Computed values

Crystal & Case & Functional & Remark & Result \\
\hline
α-quartz SiO2(0001) with 9.7 geminal silanols per nm² & etch step (*O)Si(OH)3 + H2O(g) → *OH + Si(OH)4(g) (H2O breaking the last Si-O back bond, with a neighbouring group of the surface as the proton's relay; once the site has reacted with 1 H2O), 1.44 nm² cell & transition-state theory on HSE06-D3(BJ)//r2SCAN+rVV10 with a CCSD(T) cluster correction & r2SCAN+rVV10 missed its lab check on barriers; a higher saddle may lie on the way & log10 of the forward rate per vacant site (s⁻¹) from the gas at a reactant partial pressure of 1 Torr and 25 °C -21.9; log10 of the forward rate per vacant site (s⁻¹) from the gas at a reactant partial pressure of 1 Torr and 250 °C -12.1; log10 of the forward rate per vacant site (s⁻¹) from the gas at a reactant partial pressure of 1 Torr and 600 °C -6.8; decadic logarithm of the barrier-crossing rate constant in s⁻¹ from the adsorbed state at 25 °C -19.9; decadic logarithm of the barrier-crossing rate constant in s⁻¹ from the adsorbed state at 250 °C -6.3; decadic logarithm of the barrier-crossing rate constant in s⁻¹ from the adsorbed state at 600 °C 0.9 \\
Si(100)-(2×1), with one H on each dimer atom & etch step (*Si)2(*SiH)GeF + HF(g) → (*Si)2GeF2 + *SiH2 (HF breaking the Ge-Si dimer bond; Ge in place of the reacting Si atom), 1.18 nm² cell & transition-state theory on ωB97M-V//r2SCAN+rVV10 & r2SCAN+rVV10 missed its lab check on barriers & base-10 logarithm of the forward rate per unoccupied site in s⁻¹, from the gas at 1 Torr, 25 °C -17.7; base-10 logarithm of the forward rate per unoccupied site in s⁻¹, from the gas at 1 Torr, 250 °C -8.8; base-10 logarithm of the forward rate per unoccupied site in s⁻¹, from the gas at 1 Torr, 600 °C -3.9; common logarithm of the elementary-step rate constant in s⁻¹ at 25 °C, referenced to the adsorbed state -15.0; common logarithm of the elementary-step rate constant in s⁻¹ at 250 °C, referenced to the adsorbed state -3.1; common logarithm of the elementary-step rate constant in s⁻¹ at 600 °C, referenced to the adsorbed state 3.2 \\